Calculated properties

Q: What does r2SCAN give for CsKIn3 (No. 139) (remark: doubtful: it includes the strain energy of another functional's geometry)?
A: The energy of mixing ΔE_mix (reference states: Cs2In3 and K2In3, both in space group I4/mmm) is 12.93 meV/atom.